5-layer WSe2 slab with the stacking sequence AbA-CaC-AcA-CaC-AbA, sites lettered from the bottom, anions in capitals by rev-vdW-DF2 (remark: not checked against measurements) => in-plane lattice parameter a constrained to the monolayer value 3.299 Å, interlayer binding energy per interface 22.78 meV Å⁻², Δφ (electrostatic potential in vacuum, above minus below) 0.0 mV, out-of-plane 2D polarization (positive upward) 0.000 pC/m
4-monolayer MoS2 film stacked AbA, CaC, BcB, CbC from bottom to top, sites lettered from the bottom, anions in capitals by LDA (remark: not checked against measurements) => in-plane lattice parameter a constrained to the monolayer value 3.120 Å, Δφ (electrostatic potential in vacuum, above minus below) 166.7 mV, out-of-plane 2D polarization (positive upward) 1.476 pC/m
3 ML film of WS2 with layer sequence (AbA)(BcB)(CaC), sites lettered from the bottom, anions in capitals by optB86b-vdW (remark: not checked against measurements) => in-plane lattice parameter a constrained to the monolayer value 3.168 Å, interlayer binding energy per interface 24.99 meV Å⁻², Δφ (electrostatic potential in vacuum, above minus below) -114.3 mV, out-of-plane 2D polarization (positive upward) -1.012 pC/m